First-principles data

We ran DFT-PBEsol on a Hf-for-In substitution (Hf_In) in PdIn (space group Pm-3m, #221) (1 in every 16 substituted) and found that its D(E) averaged from about 0.4 eV below to about 0.4 eV above EF is 0.385 states/eV per atom. When CrPd3Au2 (space group P2/m, #10) is calculated with HISS, the D(E) averaged from about 0.4 eV below to about 0.4 eV above EF is 0.207 states/eV per atom and the max. atomic spin moment ms is 3.685 Bohr magnetons. When Co2PtNi (space group P4/mmm, #123) is calculated with MVS, the D(E) averaged from about 0.4 eV below to about 0.4 eV above EF is 0.943 states/eV per atom, the spin polarisation near the Fermi level is -76.64 % and the max. atomic spin moment ms is 2.032 Bohr magnetons. When TaMn2S6 (space group C2/m, #12) is calculated with r2SCAN+rVV10, the D(E) averaged from about 0.4 eV below to about 0.4 eV above EF is 0.414 states/eV per atom, the spin polarisation near the Fermi level is -24.45 % and the max. atomic spin moment ms is 2.833 Bohr magnetons. We ran HSEsol on a neutral S vacancy (next to 2 Mo and 1 Ti) in Ti2WMoS8 (space group Pmm2) (24-atom cell) and found that its D(E) averaged from about 0.4 eV below to about 0.4 eV above EF is 0.226 states/eV per atom. We ran DFT-PBEsol on Ti2TaNbC4 (space group Pmm2, #25) and found that its D(E) averaged from about 0.4 eV below to about 0.4 eV above EF is 0.306 states/eV per atom. When a neutral Mo vacancy defect (v_Mo) in SnMoSe4 (space group Cm, #8) (36-atom supercell) is calculated with r2SCAN+rVV10, the D(E) averaged from about 0.4 eV below to about 0.4 eV above EF is 0.326 states/eV per atom. When Zn substituting for Ga in La2Ga2Sn (space group P4/mbm) (1 in 12) is calculated with DFT (r2SCAN), the D(E) averaged from about 0.4 eV below to about 0.4 eV above EF is 0.557 states/eV per atom. When VAu6Cu (space group Pmmm) is calculated with HSE12, the D(E) averaged from about 0.4 eV below to about 0.4 eV above EF is 0.292 states/eV per atom and the max. atomic spin moment ms is 2.626 Bohr magnetons. We ran SCAN on a neutral Ru-on-Bi antisite defect (Ru_Bi) (site 1 of 2) in NaRuBi2O6 (space group R3, #146) (30-atom supercell) and found that its D(E) averaged from about 0.4 eV below to about 0.4 eV above EF is 0.513 states/eV per atom. We ran DFT-PBEsol on ScPd4ZnIn2 (space group Immm, #71) and found that its D(E) averaged from about 0.4 eV below to about 0.4 eV above EF is 0.364 states/eV per atom. We ran DFT (r2SCAN) on TbFe4Al8 (space group I4/mmm, #139) and found that its D(E) averaged from about 0.4 eV below to about 0.4 eV above EF is 0.523 states/eV per atom, its spin polarisation near the Fermi level is -45.85 % and its max. atomic spin moment ms is 5.827 Bohr magnetons.